diamond-cubic germanium in Fd-3m, No. 227; GGA-PBE; energy difference ΔE with respect to the P43212 phase -135.9 meV atom⁻¹